DFT results

monoclinic hafnium oxide (space group P21/c, monoclinic), hafnium–oxygen divacancy, charge -2, on the O site with 3 Hf at 2.04 to 2.14 Å, atom: O with 2 Hf at 1.93 to 2.00 Å, 2.1 Å from the defect | PBEsol ΔSCF on r2SCAN geometries (remark: such values missed their lab check) | O 1s BE shift referenced to the same crystallographic site in the pristine host -1.42 eV | O 1s BE shift referenced to the mean over O sites in the pristine host -1.66 eV
amorphous In-Zn-O with In:Zn = 5:1, hydroxyl's O at interstitial H (charge -1; with two electrons trapped on metals) | HSE06 ΔSCF on r2SCAN geometries (remark: a learned potential made the glass; without the cell's charged background, about 0.2 eV higher per unit of positive charge; most sites may ionize in a larger cell; most sites include a lasting rearrangement of the glass; most sites are probably less stable than at charge +1) | O 1s ⟨ΔEb⟩ over 8 sites (zero at the mean O binding energy of the film without defects) 1.13 eV | O 1s chemical shift with respect to the average O 1s binding energy in the defect-free film, lowest of 8 sites 0.38 eV | O 1s BE shift vs. the defect-free film's O mean (highest of 8 sites) 1.49 eV
amorphous InGaZnO4 of low density (5.24 g/cm³), O atom (neighbours Ga at 1.84 Å (which has 4 O), Ga at 1.84 Å (4 O), In at 2.50 Å (5 O); 2.35 Å from the defect) at interstitial H (charge -1; as H on metal; nearest metals In at 1.8 Å, In at 1.9 Å, Zn at 2.6 Å, Ga at 2.8 Å and In at 3.4 Å) | LAK ΔSCF on r2SCAN geometries (remark: not checked against measurements; a learned potential made the glass; usually not the lowest form at this charge; includes a lasting rearrangement of the glass; without the cell's charged background, about 0.2 eV higher per unit of positive charge) | core-electron binding energy shift ΔCEBE of O 1s from the O mean in the defect-free film -0.12 eV
TiN(111), with a full layer of O in the places of the next N, and H on one O in three, O atom (bonded to Ru, and to 2 Ti of the surface) of intact adsorbed RuO4, coverage 1.08 per nm² | RPBE ΔSCF on r2SCAN+rVV10 geometries (remark: not checked against measurements; an idealized termination; partly dissociated, with a bond stretched by over 18%; a bond of the surface opens) | O 1s core-level shift (CLS) from O bound to Ru in gas-phase RuO4 after conversion to the vacuum scale by adding the adsorbate-free surface's work function -5.64 eV
rutile SnO2 (space group P42/mnm), Al on Sn's site next to F on O's site, charge 0, atom: O with 1 Al at 1.93 Å and 2 Sn at 2.06 to 2.07 Å, 1.9 Å from the defect | r2SCAN ΔSCF (remark: such values missed their lab check) | change in oxygen 1s binding energy from its perfect-crystal value -0.33 eV | initial-state term of ΔEB(O 1s) (defective minus perfect crystal) -0.44 eV | core-hole screening component of the oxygen 1s XPS chemical shift vs. the defect-free crystal 0.11 eV
a-InGaZnO (In:Ga:Zn = 1:3:6), O atom (neighbours Zn at 1.88 Å (which has 3 O), Zn at 1.97 Å (4 O), Zn at 1.99 Å (4 O), In at 2.25 Å (6 O); 3.62 Å from the defect) at an O vacancy holding one H (charge -1; as H on metal; the missing O was bonded to 1 In and 2 Zn; nearest metals Zn at 1.8 Å, In at 2.1 Å, Zn at 2.8 Å, Zn at 2.8 Å and Zn at 3.0 Å) | r2SCAN ΔSCF (remark: not checked against measurements; a learned potential made the glass; it may ionize in a larger cell; metals trap two of the electrons, and in HSE06 such forms are almost never as stable as charge +1; without the cell's charged background, about 0.2 eV higher per unit of positive charge) | core-electron binding energy shift ΔCEBE of O 1s from the O mean in the defect-free film -0.45 eV
a-InGaZnO (In:Ga:Zn = 1:1:2), O atom (neighbours Ga at 1.88 Å (which has 4 O), In at 2.09 Å (6 O), In at 2.16 Å (5 O); 2.43 Å from the defect) at interstitial H (charge -1; as H on metal; nearest metals Ga at 1.6 Å, Ga at 2.4 Å, In at 2.4 Å, Zn at 2.5 Å and Zn at 3.2 Å) | r2SCAN ΔSCF (remark: not checked against measurements; a learned potential made the glass; usually not the lowest form at this charge; without the cell's charged background, about 0.2 eV higher per unit of positive charge) | core-electron binding energy shift ΔCEBE of O 1s from the O mean in the defect-free film -0.64 eV
a-InGaZnO (In:Ga:Zn = 10:1:1), O atom (neighbours In at 2.10 Å (which has 4 O), In at 2.15 Å (6 O), In at 2.26 Å (6 O), In at 2.39 Å (4 O); 2.53 Å from the defect) at interstitial H (charge -1; as H on metal; nearest metals In at 1.8 Å, In at 2.7 Å, In at 2.7 Å, In at 3.1 Å and In at 3.1 Å) | r2SCAN ΔSCF (remark: not checked against measurements; a learned potential made the glass; usually not the lowest form at this charge; without the cell's charged background, about 0.2 eV higher per unit of positive charge) | core-electron binding energy shift ΔCEBE of O 1s from the O mean in the defect-free film 0.39 eV
TiN(001)/a-ZrO2/TiN(001) (+5.2 O/nm²), added O atom (bonded to 2 Ti at 1.99 to 2.00 Å and 2 Zr at 2.20 to 2.67 Å; 1.9 Å into the amorphous ZrO2 from the electrode's outer plane) at interstitial O (1.9 Å into the amorphous ZrO2 from the electrode's outer plane) in a stack | LAK ΔSCF on r2SCAN geometries (remark: atoms' shifts narrowly missed their lab check; one small model of the interface; includes a wider rearrangement of the stack; the shift's zero is unsure by a few tenths of an eV) | O 1s BE shift (reference: mean peak position in defect-free amorphous ZrO2, 3–5.5 Å from the metal) -0.38 eV
a-Al2O3/a-InGa3Zn2O8 stack, O atom (bonded to 3 Al at 1.74 to 1.99 Å; 2.5 Å from the defect's centre; 5.3 Å into the amorphous Al2O3 from the interface) at an O vacancy (charge +2; 5.2 Å into the amorphous Al2O3 from the interface) in a stack | r2SCAN ΔSCF on HSE06 geometries (remark: atoms' shifts narrowly missed their lab check; one small model of the interface; includes this model's interface dipole) | EB − ⟨EB⟩ for O 1s (average taken inside the amorphous InGa3Zn2O8 without the defect) 0.52 eV
Al2O3/Ga-terminated GaAs(001), O atom (bonded to 4 Al at 1.88 to 2.19 Å; 3.4 Å into the amorphous Al2O3 from the interface) in a stack | r2SCAN ΔSCF on HSE06 geometries (remark: atoms' shifts narrowly missed their lab check; one small model of the interface) | EB − ⟨EB⟩ for O 1s (average taken inside the amorphous Al2O3) -0.01 eV
a-InGaZnO (In:Ga:Zn = 5:1:6), O atom (of a hydroxyl; neighbours Zn at 2.03 Å (which has 6 O), In at 2.16 Å (5 O); H at 0.968 Å; 0.97 Å from the defect) at interstitial H (charge -1; as a hydroxyl; nearest metals Zn at 2.5 Å, In at 2.6 Å, In at 2.6 Å, Ga at 2.7 Å and Zn at 2.9 Å) | HSE06 ΔSCF on r2SCAN geometries (remark: a learned potential made the glass; it may ionize in a larger cell; metals trap two of the electrons, and in HSE06 such forms are almost never as stable as charge +1; without the cell's charged background, about 0.2 eV higher per unit of positive charge) | core-electron binding energy shift ΔCEBE of O 1s from the O mean in the defect-free film 0.47 eV
bixbyite In2O3 (space group Ia-3), Se on O's site, charge +2, atom: O with 1 Se at 1.84 Å and 2 In at 2.26 Å, 1.8 Å from the defect | HSE06 ΔSCF on r2SCAN geometries (remark: such values missed their lab check) | change in oxygen 1s binding energy from its perfect-crystal value 2.26 eV
amorphous SiO2 with 4.1 OH groups/nm², O atom (in C4H11O2Si; bonded to H and Si; accepting an H bond from O, donating an H bond to O) of the adsorbed product of the step O-Si(nPr)(OMe)2* + H2O → O-Si(nPr)(OH)(OMe)* + MeOH (earlier: Si(nPr)(OMe)3 binds at O-H and loses OMe as MeOH), coverage 0.69 per nm² | r2SCAN ΔSCF on r2SCAN+rVV10 geometries (remark: not checked against measurements; one small patch, and a learned potential made the glass; the surface is metastable, as it has a lower form; the product may have lower forms) | O 1s BE shift from O with 2 bonded H neighbors in H2O vapor -1.81 eV | initial-state component of the O 1s binding energy shift with respect to O coordinated by 2 H atoms in gaseous H2O 0.49 eV | final-state contribution to the O 1s core-level shift relative to O bonded to 2 H in gas-phase H2O -2.30 eV
anatase (titanium dioxide), tin substituting for titanium, charge 0, atom: O with 2 Ti at 1.96 Å and 1 Sn at 2.06 Å, 2.1 Å from the defect | HSE06 ΔSCF on r2SCAN geometries (remark: such values missed their lab check) | change in oxygen 1s binding energy from its perfect-crystal value -0.04 eV
amorphous Ga-Zn-O with Ga:Zn = 5:1, O atom (neighbours Ga at 1.79 Å (which has 4 O), Ga at 1.81 Å (5 O); 2.86 Å from the defect) at an O vacancy holding one H (charge -1; as H on metal; the missing O was bonded to 3 Ga; nearest metals Ga at 1.5 Å, Ga at 1.7 Å, Ga at 2.1 Å, Ga at 3.2 Å and Ga at 3.4 Å) | LAK ΔSCF on r2SCAN geometries (remark: not checked against measurements; a learned potential made the glass; metals trap two of the electrons, and in HSE06 such forms are almost never as stable as charge +1; without the cell's charged background, about 0.2 eV higher per unit of positive charge) | core-electron binding energy shift ΔCEBE of O 1s from the O mean in the defect-free film -1.08 eV
amorphous SiO2 film with Ru(0001) top and bottom electrodes and 1.1 × 10¹⁴ cm⁻² of extra oxygen, O atom (bonded to 2 Si at 1.61 to 1.62 Å with an angle of 146°; 2.5 Å from the defect's centre; 3.5 Å into the amorphous SiO2 from the electrode's outer plane) at F on O's site (2.4 Å into the amorphous SiO2 from the electrode's outer plane) in a stack | PBEsol ΔSCF on r2SCAN geometries (remark: atoms' shifts narrowly missed their lab check; one small model of the interface; the shift's zero is unsure by a few tenths of an eV) | O 1s BE shift (reference: mean peak position in defect-free amorphous SiO2, 3–5.5 Å from the metal) 0.51 eV | O 1s binding energy shift due to initial-state effects, taking as reference the mean line 3 to 5.5 Å from the metal in the defect-free amorphous SiO2 layer 0.35 eV | total minus initial-state O 1s binding-energy shift, both referenced to the average 3–5.5 Å from the metal in amorphous SiO2 without the defect 0.16 eV
β-Si3N4(0001) (6.0 NH2/nm², 6.0 NH/nm²), O atom (bonded to C and Al; accepting 2 H bonds from N) of intact adsorbed AlMe2(OiPr), coverage 0.67 per nm² | r2SCAN ΔSCF on r2SCAN+rVV10 geometries (remark: not checked against measurements) | O 1s BE shift (ref. O bound to C and Al in DMAI vapor) -2.16 eV | initial-state part of the O 1s shift (relative to O bonded to C and Al in gaseous AlMe2(OiPr)) -1.14 eV | final-state (screening) part of the O 1s shift (relative to O bonded to C and Al in gaseous AlMe2(OiPr)) -1.02 eV
m-HfO2(001) on a-SiO2, O atom (bonded to 4 Hf at 2.07 to 2.30 Å; 2.1 Å from the defect's centre; 5.2 Å into the monoclinic HfO2 from the interface) at interstitial H (charge -1; 4.5 Å into the monoclinic HfO2 from the interface) in a stack | r2SCAN ΔSCF on HSE06 geometries (remark: atoms' shifts narrowly missed their lab check; one small model of the interface) | O 1s XPS peak shift on the binding-energy scale, measured from the mean position inside the defect-free monoclinic-phase HfO2 -0.29 eV
a-InGaZnO (In:Ga:Zn = 1:2:1), O atom (neighbours Ga at 1.89 Å (which has 4 O), In at 2.14 Å (6 O), In at 2.18 Å (5 O), In at 2.47 Å (6 O)), defect-free, quenched sample 4 | HSE06 ΔSCF on r2SCAN geometries (remark: not checked against measurements; a learned potential made the glass) | core-electron binding energy shift ΔCEBE of O 1s from the O mean in the defect-free film 0.25 eV
Ir(111)-(2×2) with 0.25 ML of O in fcc sites, O atom (bonded to 3 Ir of the surface) of reacted O3 (split into O2 (on Ir) and O (on Ir)), coverage 0.98 per nm² | r2SCAN ΔSCF on r2SCAN+rVV10 geometries (remark: not checked against measurements; other products may be lower) | O 1s binding energy shift relative to O bonded to O in gas-phase O3, after adding the work function of the adsorbate-free surface -5.97 eV | initial-state component of the O 1s binding-energy shift with respect to O bonded to one other O in the free O3 molecule (vacuum-referenced by adding the adsorbate-free surface's work function) -0.60 eV | screening contribution to the O 1s binding energy shift vs. O bonded to O in gaseous O3 (adsorbate-free surface work function added) -5.37 eV
amorphous Ga-Zn-O with Ga:Zn = 2:1, O atom (neighbours Ga at 1.83 Å (which has 5 O), Zn at 1.83 Å (4 O), Ga at 1.85 Å (4 O); 2.98 Å from the defect) at an O vacancy holding one H (charge +1; as H on metal; the missing O was bonded to 3 Ga; nearest metals Ga at 1.9 Å, Ga at 2.4 Å, Ga at 2.6 Å, Ga at 3.0 Å and Zn at 3.3 Å) | r2SCAN ΔSCF (remark: not checked against measurements; a learned potential made the glass; includes a lasting rearrangement of the glass; without the cell's charged background, about 0.2 eV higher per unit of positive charge) | core-electron binding energy shift ΔCEBE of O 1s from the O mean in the defect-free film -0.65 eV
SiO2 on (110) silicon, O atom (bonded to 3 Si at 1.77 to 1.81 Å; 1.8 Å from the defect's centre; 3.7 Å into the amorphous SiO2 from the interface) at a Si dangling bond (backed by three O) (charge +1; 4.0 Å into the amorphous SiO2 from the interface) in a stack | r2SCAN ΔSCF on HSE06 geometries (remark: atoms' shifts narrowly missed their lab check; one small model of the interface; atoms move off their sites) | EB − ⟨EB⟩ for O 1s (average taken inside the amorphous SiO2 without the defect) 2.64 eV
bare Ru(0001), O atom (in C8H10O2Ru; bonded to C, and to Ru of the surface; one of 2 alike) of the adsorbed product of the step Ru(dmbd)(CO)3 → Ru(dmbd)(CO)2* + CO* (dmbd = 2,3-dimethylbutadiene), coverage 0.99 per nm² | r2SCAN ΔSCF on r2SCAN+rVV10 geometries (remark: not checked against measurements; the product may have lower forms) | shift in oxygen 1s binding energy, after addition of the substrate's work function before adsorption, from that of oxygen bonded to carbon in Ru(dmbd)(CO)3 vapour -3.43 eV | initial-state part of the O 1s shift (relative to O bonded to C in gaseous Ru(dmbd)(CO)3, after adding the adsorbate-free surface's work function) -0.39 eV | final-state (screening) part of the O 1s shift (relative to O bonded to C in gaseous Ru(dmbd)(CO)3, after adding the adsorbate-free surface's work function) -3.04 eV
amorphous Ga-Zn-O with Ga:Zn = 1:5, O atom (neighbours Ga at 1.91 Å (which has 4 O), Zn at 1.92 Å (4 O), Zn at 1.97 Å (3 O), Zn at 2.06 Å (3 O); 2.77 Å from the defect) at an O vacancy (charge 0; the missing O was bonded to 4 Zn; nearest metals Zn at 1.6 Å, Zn at 1.7 Å, Zn at 1.7 Å, Zn at 1.9 Å and Zn at 3.7 Å) | LAK ΔSCF on r2SCAN geometries (remark: not checked against measurements; a learned potential made the glass) | core-electron binding energy shift ΔCEBE of O 1s from the O mean in the defect-free film 0.32 eV
A-type lanthanum oxide, aluminum substituting for lanthanum, charge 0, atom: O with 5 La at 2.40 to 2.84 Å, 3.6 Å from the defect | HSE06 ΔSCF on r2SCAN geometries (remark: such values missed their lab check) | O 1s BE shift referenced to the same crystallographic site in the pristine host -0.28 eV | O 1s BE shift referenced to the mean over O sites in the pristine host -0.55 eV
O-enriched TiN(001)/monoclinic HfO2(010)/TiN(001) heterostructure (O excess of 7.5 nm⁻²), O atom (bonded to 3 Hf at 2.04 to 2.11 Å; 2.5 Å from the defect's centre; 4.0 Å into the monoclinic HfO2(010) from the electrode's outer plane) at F on O's site (1.6 Å into the monoclinic HfO2(010) from the electrode's outer plane) in a stack | PBEsol ΔSCF on r2SCAN geometries (remark: atoms' shifts narrowly missed their lab check; one small model of the interface; the shift's zero is unsure by a few tenths of an eV) | O 1s binding energy minus its mean over atoms 3 to 5.5 Å from the metal in monoclinic HfO2(010) without the defect 0.06 eV | O 1s binding energy shift due to initial-state effects, taking as reference the mean line 3 to 5.5 Å from the metal in the defect-free monoclinic HfO2(010) film 0.01 eV | final-state part of the O 1s CLS vs. the mean line in pristine m-HfO2(010) at 3–5.5 Å from the metal 0.05 eV
Cl–Si(100)(2×1) with one Si–Cl bond per dimer atom, O atom (in O2S; bonded to S, and to Si of the surface) of reacted SO2 (inserted into a surface Si-Si bond), coverage 0.85 per nm² | PBEsol ΔSCF on r2SCAN+rVV10 geometries (remark: not checked against measurements; other products may be lower) | O 1s BE shift (reference: O attached to S in SO2 vapor) -2.50 eV
a-HfO2/a-InGa3Zn2O8 stack, O atom (bonded to 3 Hf at 2.05 to 2.12 Å; 5.5 Å into the amorphous HfO2 from the interface) in a stack | r2SCAN ΔSCF on HSE06 geometries (remark: atoms' shifts narrowly missed their lab check; one small model of the interface; includes this model's interface dipole) | EB − ⟨EB⟩ for O 1s (average taken inside the amorphous InGa3Zn2O8) -0.93 eV
HfO2/SiO2/Si(110), O atom (bonded to 3 Si at 1.77 to 1.96 Å; 2.0 Å from the defect's centre; 1.0 Å into the amorphous SiO2 from the Si/SiO2 interface at the channel's upper face) at a Si dangling bond (backed by three Si, a centre of the Pb family) (charge +1; 0.5 Å into the Si from the Si/SiO2 interface at the channel's upper face) in a stack | PBEsol ΔSCF on HSE06 geometries (remark: atoms' shifts narrowly missed their lab check; one small model of the interface) | O 1s XPS peak shift on the binding-energy scale, measured from the mean position inside the defect-free amorphous SiO2 covering the top of the channel 0.82 eV | initial-state part of the O 1s shift (relative to the mean line inside the amorphous SiO2 on the channel's upper face without the defect) 1.96 eV | final-state (screening) part of the O 1s shift (relative to the mean line inside the amorphous SiO2 on the channel's upper face without the defect) -1.14 eV
hydroxylated wurtzite ZnO(0001), with 5.6 bridging OH per nm², O atom (in C2H3O2; bonded to C, and to Zn of the surface; one of 2 alike) of reacted acetic acid (split into C2H3O2 (on Zn) and H (on O)), coverage 0.92 per nm² | HSE06 ΔSCF on r2SCAN+rVV10 geometries (remark: not checked against measurements; the slab has an unscreened polarization field; other products may be lower) | O 1s BE shift (reference: O attached to C in AcOH vapor) -3.07 eV
MgO (magnesium oxide), fluorine substituting for oxygen, charge +1, atom: O with 6 Mg at 2.08 to 2.14 Å, 2.9 Å from the defect | r2SCAN ΔSCF (remark: such values missed their lab check) | change in oxygen 1s binding energy from its perfect-crystal value 0.48 eV | initial-state term of ΔEB(O 1s) (defective minus perfect crystal) 0.49 eV | core-hole screening component of the oxygen 1s XPS chemical shift vs. the defect-free crystal -0.01 eV